Calculated properties

## VBaH6 (space group R-3)
GAM results
remark: doubtful
E_f: 0.3 eV/atom

## Mg6MnAs2 (space group P-62m), -0.75% uniaxial strain along [0001]
DFT (PBEsol) results
a: 7.179 Å
c lattice constant: 3.955 Å
density: 3.298 g/cm^3
mean distance to the closest neighbouring atom: 2.766 Å
distance from arsenic to the closest atom in its first coordination shell: 2.709 Å
longest center-to-vertex distance in the As coordination polyhedron: 2.950 Å

## CdAl7Ir2Ba2 (space group P2/m)
MACE-MPA-0 (machine-learned potential) results
remark: without LO-TO splitting
top zone-centre optical mode: 423 cm-1

## Al4GaP4Sb (space group R3m)
PET-OMAD-S (machine-learned potential) results
atomic volume: 22 Å³/atom

## Al2Se3S2 (space group Cm), uniaxial [010] strain of +1%
r2SCAN+D3(BJ) results
computed minimum direct band gap: 2.408 eV

## LiCo2Zr2 (space group Immm), ε = -3% along [010], all other strain components zero
PET-OMat-S (machine-learned potential) results
E(ε) − E(0): 7.867 meV/atom
uniaxial normal stress (compression negative): -5.542 GPa

## CoCu3Ti3Al (space group C222)
PBEsol+DMFT results
maximum long-time d-shell magnetic moment in the paramagnetic phase: 0.400 Bohr magnetons
largest unscreened (instantaneous) d-shell local moment: 1.701 Bohr magnetons
mass enhancement factor: 1.308

## VTiHfN4 (space group Cmc21)
DFT (PBEsol) results
atomic volume: 10 Å³/atom

## Cu2UGe2 (space group I4/mmm)
SevenNet-0 (machine-learned potential) results
atomic volume: 17 Å³/atom

## BiLa4S7 (space group P-4m2)
HSE06 hybrid DFT results
atomic volume: 24 Å³/atom

## ThLi2As2 (space group P-3m1)
PET-OMat-S (machine-learned potential) results
E_f: -1.0 eV/atom

## PdCs2Se2 (space group Immm)
r2SCAN meta-GGA results
harmonic average of the effective mass of holes over crystal directions: 1.220 m_0

## Y2SSe2 (space group R3m), on the lattice of Bi2SSe2
HSE06+D3(BJ) results
computed E_gap: 2.8 eV

## SnZr2SSe5 (space group Cm), under biaxial strain of -0.8% in the (001) plane
HSE06+D3(BJ) results
computed E_gap: 0.7 eV

## TlHgCsCl6 (space group P312)
HSE06 hybrid DFT results
a: 6.913 Å
c lattice constant: 7.761 Å
density: 3.880 g/cm^3
mean distance to the closest neighbouring atom: 2.715 Å
distance from mercury to the closest atom in its first coordination shell: 2.689 Å
longest center-to-vertex distance in the Hg coordination polyhedron: 2.689 Å

## Hf2FeIn (space group P4/mmm)
DFT (PBEsol) results
remark: doubtful
c lattice constant: 7.468 Å